Calculated properties

(100) tetragonal Tl₂HgGeTe₄ surface (#121), d_slab = 12.5 Å | r²SCAN | surface energy 0.17 J/m²
BaSrTe2 (R-3m), (11-20) surface, 9.6 Å film | r²SCAN+D3(BJ) | surface energy 0.68 J/m²
(110) cubic Fr₂NaAsBr₆ surface (#225), d_slab = 11.7 Å | PET-MAD-S 1.6+D3(BJ) (machine-learned potential) | surface energy 0.30 J/m²
(110) tetragonal MgPt₈ surface (#139), d_slab = 11.7 Å | r²SCAN | surface energy 1.97 J/m²
(10-11) trigonal CeAl₂Ge₂ surface (#164), d_slab = 9.7 Å | r²SCAN (remark: doubtful: it includes the strain energy of another functional's geometry) | surface energy 0.79 J/m²
(11-20) hexagonal Mo₄GaGeC₂ surface (#187), d_slab = 4.6 Å | HISS (remark: doubtful: it includes the strain energy of another functional's geometry) | surface energy 2.24 J/m²
(110) cubic LiZrRhPb surface (#216), d_slab = 11.5 Å | PBEsol | surface energy 1.59 J/m²
(100) orthorhombic KSnH surface (#40), d_slab = 9.3 Å | sX-LDA (remark: doubtful: it includes the strain energy of another functional's geometry) | surface energy 0.48 J/m²
(010) orthorhombic CaMg₂Rh surface (#62), d_slab = 7.8 Å | r²SCAN+SOC (remark: doubtful: it includes the strain energy of another functional's geometry) | surface energy 0.87 J/m²
(110) orthorhombic YLuS₃ surface (#63), d_slab = 7.1 Å | HSE06 | surface energy 0.95 J/m²
(110) orthorhombic Zr₂Ni₂In surface (#65), d_slab = 11.3 Å | r²SCAN+rVV10 | surface energy 2.27 J/m²
(100) monoclinic NiAgZn₄ surface (#12), d_slab = 12.9 Å | r²SCAN+rVV10 | surface energy 1.27 J/m²
MgYAl4 (Immm), (100) surface, 11.2 Å film | PET-OMAD-S (machine-learned potential) | surface energy 1.06 J/m²
(100) orthorhombic BaSr₂RhO₅ surface (#71), d_slab = 3.8 Å | r²SCAN | surface energy 0.84 J/m²
(11-20) hexagonal lithium peroxide surface (#187), d_slab = 4.7 Å | r²SCAN+D4 | surface energy 1.20 J/m²
(110) orthorhombic CaBiO₂I surface (#63), d_slab = 10.5 Å | r²SCAN | surface energy 0.63 J/m²
RbLi2SbBr6 (R-3), (10-10) surface, 7.9 Å film | r²SCAN (remark: doubtful: it includes the strain energy of another functional's geometry) | surface energy 0.17 J/m²
(11-20) rhombohedral Nb₃WC₄ surface (#166), d_slab = 7.8 Å | r²SCAN+SOC (remark: doubtful: it includes the strain energy of another functional's geometry) | surface energy 3.01 J/m²
(100) monoclinic Fe₄Pt₂Pd₂Ni surface (#12), d_slab = 10.7 Å | PBEsol | surface energy 2.24 J/m²
(10-10) trigonal ZrTaCSn surface (#164), d_slab = 11.4 Å | r²SCAN+D3(BJ) | surface energy 2.76 J/m²
(010) monoclinic Sr₂UCu₂S₅ surface (#12), d_slab = 7.8 Å | MACE-MPA-0 (machine-learned potential) | surface energy 0.64 J/m²
(110) monoclinic gadolinium pyrogermanate surface (#12), d_slab = 16.6 Å | rigid-ion Morse (force field) | surface energy 0.91 J/m²
(110) monoclinic bismuth pyrotitanate surface (#12), d_slab = 16.7 Å | PBEsol | surface energy 0.54 J/m²
(001) orthorhombic Mn₂Pt₆Ni surface (#69), d_slab = 11.6 Å | r²SCAN (remark: not the ground state; doubtful) | surface energy 2.08 J/m²